Simulation summary

adsorbate-free 4H-SiC(11-20) surface, surface C atom (bonded to 3 Si, and to Hf of the adsorbate; level with the adsorbate-free surface's top heavy atom) beside intact adsorbed HfCl4, adsorbed at an areal density of 0.93/nm² by HSE06 ΔSCF on r²SCAN+rVV10 geometries (remark: its lab check passed, but had no case like this) → C 1s core-level binding energy (CLBE, from the surface's pre-adsorption vacuum level, aligned to one measured peak) 288.31 eV, E<sub>B</sub>(C 1s) − E<sub>B</sub>(substrate C 1s) 0.41 eV
GaSe-type In<sub>2</sub>SeTe bilayer in AbbA BccB stacking with the layers facing each other through their Se planes, each layer Se-In-In-Te from the interface outward, anion positions in capital letters, lowest atomic plane first by rev-vdW-DF2 (remark: not checked against measurements) → ΔV (top vacuum − bottom vacuum) 20.4 mV, rigid-layer shear (C) mode frequency 13.9 cm^-1, rigid-layer LBM frequency 22.3 cm^-1, interlayer electrostatic potential difference (top minus bottom, averaged over each layer's atoms) 17.9 mV
the reaction Ni(CH2CHCH2)2* → Ni(CH2CHCH2)(CH2CHCH)* + H* on Si-terminated NiSi2(111) precovered with 7.8 H per nm², 1.15 nm² cell by r²SCAN+rVV10//rev-vdW-DF2 (remark: the same calculation in rev-vdW-DF2 missed its lab check on clean surfaces' barriers; the layer rearranges into a higher form than its reference, and a lower one may exist; the barrier may be too high, as the path starts above the reactants' lowest state) → E<sub>a</sub> from the adsorbed reactant 1.74 eV
Ge-terminated Si(001)-(2×1), clean apart from the reaction site, with Ge as the top atomic layer, reaction SiH2Cl* → SiH2* + Cl* (decomposition of an adsorbed fragment; the group's Cl moves to a surface Ge atom that is three or more bonds from its site, and its Si atom bonds to a surface Ge atom that is two bonds from its site) at the two atoms of one dimer (Ge-SiH2Cl and Ge-Cl), 2.36 nm² surface cell by r²SCAN+rVV10 (remark: not checked against measurements; the reference surface relaxed to a lower form) → reaction energy 0.37 eV, ΔE to the best-site product found -0.02 eV
ScCl<sub>3</sub>_ad on the Al<sub>3</sub>Sc(111) facet terminated by both Al and Sc and already bearing CH<sub>3</sub> at a surface density of 8.6 nm⁻², surface cell area 1.16 nm² by rev-vdW-DF2 (remark: the layer rearranges into a higher form than its reference, and a lower one may exist) → d(Sc–Cl) in the adsorbate 2.35 Å
amorphous In-Ga-Zn oxide (In:Ga:Zn = 2:1:1), O atom (bonded to 1 In, 1 Ga and 1 Zn; to 2 In, 1 Ga and 1 Zn without the defect; 2.52 Å from the defect) at an O vacancy with one H 2.9 Å away (charge -1; as H on metal; the missing O was bonded to 2 In, 1 Ga and 1 Zn; the metals nearest to the vacant site are Ga at 1.6 Å, In at 1.9 Å, Zn at 2.3 Å, In at 2.3 Å and Zn at 3.0 Å) by r²SCAN (remark: not checked against measurements; a learned potential made the glass; it may ionize in a larger cell; metals trap two of the electrons, and in HSE06 such forms are almost never as stable as charge +1; without the cell's charged background, about 0.2 eV higher per unit of positive charge; with the core hole its sign may differ) → initial-state O 1s core-level shift (CLS) from the mean O binding energy in the defect-free film -0.27 eV, O 1s binding energy shift in the initial-state approximation, relative to the same atom without the defect -0.41 eV
Si<sub>2</sub>Cl<sub>6</sub>(ads) on TiSi<sub>2</sub>(111) (C54 phase, Si-terminated, precovered with CH<sub>3</sub> at 8.8 × 10¹⁴ cm⁻²), surface cell area 1.36 nm² by rev-vdW-DF2 (remark: the surface itself rearranges; may include a further rebuilding of the surface) → d(Cl–Si) in the adsorbate 2.05 Å, Si–Si bond distance in the adsorbate 2.35 Å
alpha-AlF<sub>3</sub>(11-20), reaction AlI2* + F* + SiI4(g) → AlI3* + SiFI3(g) at a top Al atom (originally bonded to 5 F), 1.39 nm² surface cell by rev-vdW-DF2//r²SCAN+rVV10 (remark: not checked against measurements; a state may be metastable) → reaction energy for uptake of the ligand 0.75 eV
reaction Al(iPr-amd)I2* → Al(iPr-amd)I* + I* on Al/Cu-terminated θ-CuAl2(101), iPr-amd: N,N'-diisopropylacetamidinate by RPBE//rev-vdW-DF2 (remark: the top lies below the separated reactants or products) → energy of the activated complex relative to the reactant in the gas phase 0.60 eV
bare rutile TiO2(110), reaction Ti* + 2 Al(C2H5)3(g) → [2 Al in Ti's place, with 2 C2H5 adsorbed]* + Ti(C2H5)4(g) at a top Ti atom (originally bonded to 5 O), 1.15 nm² cell by ωB97M-V//r²SCAN+rVV10 (remark: not checked against measurements; a state may be metastable; sensitive to the slab's thickness; the new atom lies far from the old one's site) → energy of reaction for the conversion -2.66 eV
wurtzite beryllia, nearest-neighbor V<sub>Be</sub>–V<sub>Be</sub> pair, lowest-energy configuration for each charge state by HSEsol (remark: not checked against measurements) → P<sub>min</sub> (q = -2, E<sub>F</sub> at VBM), lowest principal value of the elastic dipole tensor P<sub>ij</sub> (P > 0 for expansion) 2.8 eV, intermediate principal component of the defect elastic dipole in charge state -2, Fermi energy at the valence-band maximum, positive for a defect that expands the host 11.6 eV, largest principal elastic dipole component, q = -2, Fermi level referenced to and set at the VBM (positive sign for lattice dilation) 13.2 eV
Zn<sub>2</sub>SnO<sub>4</sub> (P<sub>4122</sub>) doped with Ce on 6.25% of the Sn sites (7.7×10²⁰ cm⁻³), without spin-orbit coupling, periodic arrangement of neutral dopant atoms, undoped bulk r2SCAN cell dimensions by r²SCAN (remark: not checked against measurements) → mean energy of the second-lowest Ce f level in the conduction band (above the valence band edge) 2.74 eV, bottom of the second-lowest Ce f level in the conduction band (above the valence band edge) 2.53 eV, top of the second-lowest Ce f level in the conduction band (above the valence band edge) 3.03 eV, filling of the second-lowest Ce f level in the conduction band 0.0 %, share on Ce of the second-lowest Ce f level in the conduction band 92 %
amorphous In-Ga-Zn oxide (In:Ga:Zn = 1:4:1), O atom (neighbours Ga at 1.83 Å (which has 4 O), Ga at 1.90 Å (4 O), Zn at 2.00 Å (4 O); 2.4 Å from the defect) at an O vacancy (charge +2; the missing O was bonded to 2 Ga and 1 Zn; nearest metals Ga at 2.3 Å, Zn at 2.4 Å, Ga at 2.6 Å, Ga at 3.5 Å and Ga at 3.6 Å) by HSE06 ΔSCF on r²SCAN geometries (remark: not checked against measurements; a learned potential made the glass; without the cell's charged background, about 0.2 eV higher per unit of positive charge) → O 1s BE shift vs. mean O BE of the defect-free film 0.67 eV
tetragonal rutile stannic oxide, nearest-neighbor Nb<sub>Sn</sub>–V<sub>Sn</sub> pair, charge -2, spin 1/2, about C1 symmetry, nucleus: Sn with 6 O at 2.02 to 2.07 Å, 2.06 Å from the atom with the most spin by HSE (remark: the isotropic part lacks core polarization) → principal ¹¹⁹Sn hyperfine coupling constant of smallest magnitude 240 MHz, principal ¹¹⁹Sn hyperfine coupling constant of intermediate magnitude 248 MHz, principal ¹¹⁹Sn hyperfine coupling constant of largest magnitude 260 MHz
O<sub>3</sub> on chlorine-treated α-Al<sub>2</sub>O<sub>3</sub>(0001) with 5.1/nm² terminal Cl and 5.1/nm² bridging OH, intact molecule, surface coverage 0.73 nm^-2 by r²SCAN+rVV10 → E<sub>def</sub>(surface) 0.16 eV, adsorbate preparation energy 0.02 eV, interaction energy between the deformed adsorbate and the deformed surface -0.62 eV, change in nonlocal dispersion energy on adsorption -0.20 eV, ΔZPE of adsorption 0.05 eV, ω<sub>max</sub> of the adsorbate (harmonic) 1261 cm^-1
gallium(III) nitride, Os<sub>Ga</sub> defect, charge +2, spin 1/2, about Cs symmetry, nucleus: Os with 4 N at 1.88 to 1.96 Å, part of the defect and with the most spin by PBEsol on HSE06 geometries → atomic spin population (Voronoi partitioning) 0.550 electrons
amorphous In-Ga-Zn-O (In:Ga:Zn = 3:2:1), Ga atom (bonded to 4 O at 1.80 to 1.91 Å), pristine, quenched model 8 by r²SCAN (remark: such values missed their lab check; a learned potential made the glass) → ⁷¹Ga quadrupolar coupling constant C_Q 20.7 MHz, electric-field-gradient (EFG) asymmetry η 0.47
reactant complex of the gas-phase reaction Hf(CH3CH(CH3)O)4 + SiH3NHSiH3 → Hf(CH3CH(CH3)O)3(N(SiH3)2) + CH3CH(CH3)OH, singlet; second reactant: a molecular model of an imide bridge; surface modeled: silicon nitride by ωB97X-D3(BJ) → H-O bond distance (bond that forms during the reaction) 2.51 Å, MBO of the H–O bond that forms in the reaction 0.00
near-interface N_O in an a-Al<sub>2</sub>O<sub>3</sub>/a-In<sub>3</sub>GaZn<sub>2</sub>O<sub>8</sub> stack, 0.2 Å into the amorphous Al2O3 from interface 1, at a site bonded to 3 Al, Fermi level at the VBM of amorphous In3GaZn2O8, against N2 molecules and O2 molecules by r²SCAN (remark: one site in one model; not converged with the cell's size; not checked against measurements) → formation energy, charge state +2 4.08 eV
Si3Ge (P-4m2) with N on 1.56% of the Ge sites (1.9×10²⁰ cm⁻³), ordered alloy, periodic array of neutral dopants, at the undoped r2SCAN lattice, site symmetry m, no spin-orbit coupling by TASK on r²SCAN geometries (remark: not checked against measurements; another form is close in energy, and other methods may prefer it) → E<sub>V</sub>(doped) − E<sub>V</sub>(undoped) with the host cores aligned -0.008 eV, valence-band-edge spectral weight after doping 93 %, N contribution to the valence band maximum 0.4 %, valence band edge spin splitting (minority minus majority) -0.012 eV, shift of the conduction band minimum on doping, referenced to the host atomic cores -0.010 eV, CBM spectral weight 83 %
one Mn adatom on the Pt(111) surface biaxially compressed by 3% by transition-state theory on r²SCAN+rVV10 (remark: not checked against measurements) → site-to-site jump frequency per path along the easiest direction at 25 °C 1.6e+10 s⁻¹, site-to-site jump frequency per path along the easiest direction at 100 °C 4.5e+10 s⁻¹
α-In<sub>2</sub>Se<sub>3</sub>-type Al<sub>2</sub>Se<sub>3</sub> bilayer with the fourfold sides facing outward, sliding AbBcA BaCcB → AbBcA CbAaC, anion positions in capital letters, lowest atomic plane first by r²SCAN+rVV10 (remark: not checked against measurements; a change to the β form may be easier than sliding) → barrier to relative in-plane translation of the layers 13.83 meV per unit cell, interlayer sliding barrier per unit area 1.137 meV/Å²
reaction RhCp(CO)* → Rh(CO)* + (Cp)* on Rh(211) by harmonic transition-state theory on rev-vdW-DF2 (remark: this method missed its lab check on barriers; an adsorbate's ring lies on the surface, and has nearly left its metal; the saddle has no imaginary mode on a rigid slab) → log10(k<sub>1</sub>/s⁻¹), forward step, T = 200 °C 9.8, log10(k<sub>1</sub>/s⁻¹), forward step, T = 300 °C 10.3, log10(k<sub>1</sub>/s⁻¹), forward step, T = 400 °C 10.7
the aqueous equilibrium [TeO(OH)2(H2O)2] + C2H4O2 ⇌ [Te(C2H3O2)(OH)3(H2O)2], ligand, in any protonation state: acetate by PBE0-D3(BJ)/SMD//B3LYP-D4 with 12 explicit outer waters (remark: not checked against measurements, and ωB97M-V/SMD's mean absolute error on binding constants is 2.5 log units) → common logarithm of the reaction equilibrium constant at 25 °C 1.2
cubic ScAl (space group Pm-3m, #221), Mg diffusing by the vacancy mechanism, substitutional on the Al site, paired with an Al vacancy, chemical potentials limited by the elemental phases or spontaneous vacancy formation, competing compounds neglected by optB86b-vdW on r²SCAN geometries (remark: the same calculation in r2SCAN missed its lab check; the whole cell distorts, so it may depend on the cell's size; an upper bound; diffusion in real samples may be far faster) → E<sub>a</sub> for diffusion, equilibrium c<sub>v</sub>, Sc-rich 3.12 eV, E<sub>a</sub> for diffusion, equilibrium c<sub>v</sub>, Al-rich 4.07 eV
2H-molybdenum(IV) selenide, Au<sub>i</sub> defect by r²SCAN+rVV10 with HSE06 band edges (remark: a lower state may be missing; such peaks were too low in GaN) → luminescence peak if a centre of charge 0 captures a hole radiatively 0.83 eV
amorphous SiO<sub>2</sub> slab bearing 4.1 OH per square nanometer of surface, band of the Hf-O stretch of O bonded to C and Hf (mixed with the O-C stretch of CH3 bonded to O; one mode per cell) at the reacting site after the step O-H* + O-Hf(OMe)3* → (O)2Hf(OMe)2* + MeOH (earlier: Hf(OMe)4 monomer binds at O-H and loses OMe as MeOH), cell area 1.5 nm² by r²SCAN+rVV10 (remark: one small patch, and a learned potential made the glass; the product may have lower forms) → average length of the stretching bonds 1.898 Å, bond-projected interatomic force constant in Cartesian coordinates 26.9 eV/Å², participation of the named motion in the band 79 %
gas-phase dissociation RuH(iPr-amd)(CO)2⁺ → RuH(iPr-amd)(CO)⁺ + CO, iPr-amd: N,N'-diisopropylacetamidinato by ωB97M-V//ωB97X-D3(BJ) (remark: not checked against measurements) → energy of dissociation at 0 K 1.68 eV
InAl7N8 (space group Cm), Re on Al's site, an ordered alloy, on the 4b site with 4 N neighbours at a mean 1.90 Å, with chemical potentials relative to the elements of -0.07 eV for Re and -3.06 eV for Al by r²SCAN with HSE06 band edges (remark: not checked against measurements) → charge-state +2 formation energy (E<sub>F</sub> at the VB maximum) -1.61 eV, charge-state +1 formation energy (E<sub>F</sub> at the VB maximum) 0.72 eV, charge-state 0 formation energy (E<sub>F</sub> at the VB maximum) 3.93 eV, charge-state -1 formation energy (E<sub>F</sub> at the VB maximum) 7.92 eV, charge-state -2 formation energy (E<sub>F</sub> at the VB maximum) 12.60 eV, energy of defect formation with the Fermi level at the gap centre 2.92 eV
2×2 Al adatom structure of clean AlN(000-1), reaction N2H4(g) → NH2* + NH2* (dissociative adsorption; NH2 goes to the Al adatom and NH2 to the N rest atom) at an adatom and the nearest rest atom (bare Al and bare N), 1.00 nm² surface cell by r²SCAN+rVV10 → new N-Al bond length in the product 1.79 Å, r(N-N), bond formed, in the product geometry 1.49 Å
NH<sub>3</sub>-assisted Si(NH<sub>2</sub>)(OH)<sub>2</sub>-NH<sub>2</sub> + H2O reaction (aqueous Si–N cleavage, silicon nitride cluster model), associative pathway, 3 additional explicit waters, etchant concentration 1 mol/L by ωB97M-V/SMD//B3LYP-D4 (remark: this method missed its lab check) → E<sub>el</sub>(product complex) − E<sub>el</sub>(separated reactants) -95.1 kJ mol⁻¹
zircon-type ZrSiO<sub>4</sub>, B<sub>i</sub> defect by DD-RSH-CAM → r<sub>min</sub>(B–O), charge state q = +3 1.46 Å, r<sub>min</sub>(B–O), charge state q = +1 1.39 Å, r<sub>min</sub>(B–O), charge state q = -1 1.30 Å, r<sub>min</sub>(B–O), charge state q = -3 1.42 Å